Formula & Symmetry & Case & Theory & Result \\
\hline
Ba$_{2}$MgAu$_{6}$Si & No. 166 & (10$\bar{1}$0)-oriented surface, 7.8 Å thick film & DFT-PBEsol & average DOS within approximately ±0.2 eV of the Fermi level 0.352 states/eV per atom \\
Fe$_{4}$Al$_{3}$B$_{2}$ & No. 123 & Sn$_{Al}$ (next to 2 Al, 4 B and 8 Fe), site fraction 1/12 & r2SCAN+rVV10 & average DOS within approximately ±0.4 eV of the Fermi level 0.424 states/eV per atom \\
Sr$_{2}$Ta$_{5}$O$_{9}$ & No. 123 & neutral Va$_{O}$ (site 1 of 4), 32 atoms/cell & DFT (r2SCAN) & average DOS within approximately ±0.4 eV of the Fermi level 0.242 states/eV per atom \\
AgAl$_{4}$ & No. 12 & Ge$_{Al}$, site fraction 1/24 & DFT (r2SCAN) & a-axis lattice constant 8.990 Å; unit-cell parameter b 4.052 Å; cell length c 6.363 Å; ⟨d⟩ from the doped site to its 12 NNs 2.883 Å; relative change in mean atomic volume 0.353 % \\